Calculated properties

* NbTaCN (P3m1, #156): PET-OMAD-S (machine-learned potential) min. optical phonon freq. at Γ (imag. as negative) 103.0 1/cm
* RuTiPb<sub>2</sub>O<sub>6</sub> (P4/mmm, #123): MACE-MPA-0 (machine-learned potential) min. optical phonon freq. at Γ (imag. as negative) -90.20 1/cm
* Sn<sub>2</sub>ZrHfSe<sub>8</sub>, two-dimensional (2D) nanosheet, ε<sub>yy</sub> = +2.4%, other strain components zero, y in-plane and ⊥ shortest lattice vector: MACE-MPA-0 (machine-learned potential) min. optical phonon freq. at Γ (imag. as negative) 33.22 1/cm
* indium suboxide (Pn-3m, #224): PBE min. optical phonon freq. at Γ (imag. as negative) -85.32 1/cm
* SnC<sub>7</sub> (P-43m, #215): PBE min. optical phonon freq. at Γ (imag. as negative) 303.2 1/cm
* Mg2C (Fm-3m): MACE-MPA-0 (machine-learned potential) min. optical phonon freq. at Γ (imag. as negative) 299.1 1/cm
* ordered Cd<sub>0.8</sub>Hg<sub>0.2</sub>S (Imm2, #44), +2% (001) biaxial strain: PBEsol min. optical phonon freq. at Γ (imag. as negative) 30.73 1/cm
* InAlN2 (R-3m): PBE min. optical phonon freq. at Γ (imag. as negative) 176.5 1/cm
* TiGePTe<sub>2</sub>, two-dimensional (2D) nanosheet: PET-OMat-S (machine-learned potential) min. optical phonon freq. at Γ (imag. as negative) 10.24 1/cm
* VTa<sub>3</sub>S<sub>10</sub> (Pm, #6): PBEsol min. optical phonon freq. at Γ (imag. as negative) -30.03 1/cm
* Nb<sub>2</sub>InScO<sub>8</sub> (P2, #3): MACE-MPA-0 (machine-learned potential) min. optical phonon freq. at Γ (imag. as negative) 115.4 1/cm
* ordered In<sub>0.5</sub>Al<sub>0.5</sub>Sb (R3m, #160): PBE min. optical phonon freq. at Γ (imag. as negative) 41.12 1/cm
* GaAlNP (P3m1): PET-OMat-S+D3(BJ) (machine-learned potential) min. optical phonon freq. at Γ (imag. as negative) 60.65 1/cm
* titanium monosilicide (Cmmm, #65), uniaxial [001] strain of +1.5%: PBE min. optical phonon freq. at Γ (imag. as negative) 121.8 1/cm
* tantalum disulfide (P6<sub>3</sub>/mmc, #194), constrained to the TaSe<sub>2</sub> lattice: PBE+D3(BJ) min. optical phonon freq. at Γ (imag. as negative) 16.54 1/cm
* PbSi<sub>3</sub>Ge<sub>4</sub> (P3m1, #156): PET-OMat-S (machine-learned potential) min. optical phonon freq. at Γ (imag. as negative) 33.47 1/cm
* Ti2N2ClBr (Pmm2), +0.75% biaxial strain in the (001) plane: LDA min. optical phonon freq. at Γ (imag. as negative) 81.52 1/cm
* hafnium disulfide, two-dimensional (2D) nanosheet: PBEsol min. optical phonon freq. at Γ (imag. as negative) 150.7 1/cm
* BiTl<sub>2</sub>K (Fm-3m, #225): PW91 min. optical phonon freq. at Γ (imag. as negative) 54.56 1/cm
* MoZrCN (R3m, #160): PET-MAD-S 1.6 (machine-learned potential) min. optical phonon freq. at Γ (imag. as negative) 141.5 1/cm
* BaNa2S2 (P-3m1): PBEsol min. optical phonon freq. at Γ (imag. as negative) 103.0 1/cm, orientationally averaged electronic relative permittivity ε<sub>r</sub>,∞ 4.175, n<sub>∞</sub> (orientational average) 2.043, signed birefringence (n<sub>ε</sub> − n<sub>ω</sub>) -0.057
* copper cadmium germanium selenide (I-42m, #121): SevenNet-l3i5+D3(BJ) (machine-learned potential) min. optical phonon freq. at Γ (imag. as negative) 39.59 1/cm
* 1T-titanium disulfide: rev-vdW-DF2 min. optical phonon freq. at Γ (imag. as negative) 151.7 1/cm
* Pb<sub>2</sub>KPCl<sub>2</sub> (P-6m2, #187), 8 GPa: PBEsol min. optical phonon freq. at Γ (imag. as negative) 58.83 1/cm
* W<sub>2</sub>TaSiGe<sub>5</sub> (Cm, #8): PET-MAD-S 1.6 (machine-learned potential) min. optical phonon freq. at Γ (imag. as negative) 135.4 1/cm
* NiPdFeMn (Pmmm, #47): PBEsol min. optical phonon freq. at Γ (imag. as negative) 136.3 1/cm
* ordered WSe<sub>0.5</sub>Te<sub>1.5</sub>, two-dimensional (2D) nanosheet, in-plane uniaxial ε = +3%, ⊥ shortest lattice translation: Stillinger-Weber (force field) min. optical phonon freq. at Γ (imag. as negative) 90.12 1/cm
* zinc-blende InP (F-43m), +1% uniaxial strain along [111]: PET-MAD-S 1.6+D3(BJ) (machine-learned potential) min. optical phonon freq. at Γ (imag. as negative) 293.4 1/cm
* zinc-blende ZnSe (F-43m), -1% uniaxial strain along [111]: PBEsol min. optical phonon freq. at Γ (imag. as negative) 210.9 1/cm
* WSSe (P-3m1, #164), uniaxial [11-20] strain of +0.75%: CHGNet 0.3.0+D3(BJ) (machine-learned potential) min. optical phonon freq. at Γ (imag. as negative) 19.01 1/cm
* beta-strontium cyanamide: PBEsol min. optical phonon freq. at Γ (imag. as negative) 202.9 1/cm
* CuAu-ordered GaP<sub>0.5</sub>As<sub>0.5</sub> (P-4m2, #115), +1% (001) biaxial strain: PBE min. optical phonon freq. at Γ (imag. as negative) 90.15 1/cm